Calculated properties

formula, case, method, remark, result
an isolated pair of neutral Fe and Re atoms, "lowest electronic state found, relative to the separate atoms", scalar-relativistic ωB97M-V, "not checked against measurements; lacks spin-orbit coupling, which matters here", interatomic potential energy U(r) at r = 1 Å 129.8 eV; interatomic potential energy U(r) at r = 1.1 Å 76.00 eV; interatomic potential energy U(r) at r = 1.2 Å 43.93 eV; interatomic potential energy U(r) at r = 1.3 Å 25.04 eV; interatomic potential energy U(r) at r = 1.4 Å 14.15 eV; interatomic potential energy U(r) at r = 1.5 Å 8.067 eV
gas-phase dissociation BMe(NMe2)2⁺ → B(NMe2)2 + CH3⁺, -, ωB97M-V//ωB97X-D3(BJ), not checked against measurements, ΔE of dissociation at 0 K 6.57 eV
near-interface O vacancy in Al₂O₃/4H-SiC(0001), "interface 2, 4H-SiC (0001̄) (C face)/amorphous Al₂O₃, d = 4.3 Å into the Al₂O₃, site bonded to 3 Al atoms", hybrid DFT (HSE06), one site in one model; shallow levels aren't counted; a lower structure may be missing, "equilibrium defect charge at EF − EV = 0, referenced to the 4H-SiC valence band 2 e; stable charge state for EF at the 4H-SiC conduction band minimum 0.00 e"
non-crystalline In–Ga–Zn oxide with [In]:[Ga]:[Zn] = 1:3:2, "O atom (neighbours Ga at 1.91 Å (which has 3 O), Ga at 2.00 Å (5 O), Zn at 2.05 Å (4 O), Zn at 2.17 Å (4 O); 3.16 Å from the defect) at an O vacancy (charge +1; the missing O was bonded to 1 In, 1 Ga and 2 Zn; nearest metals Ga at 1.6 Å, Zn at 1.9 Å, Zn at 2.3 Å, In at 2.7 Å and Ga at 3.5 Å)", DFT (r2SCAN), not checked against measurements; a learned potential made the glass; this form is never the stable one in HSE06, Fermi contact coupling A_iso of ¹⁷O -42.1 MHz; smallest-magnitude principal component of the oxygen-17 hyperfine interaction -31.7 MHz; oxygen-17 principal hyperfine parameter A of intermediate magnitude -31.8 MHz; oxygen-17 principal hyperfine parameter A of largest magnitude -62.8 MHz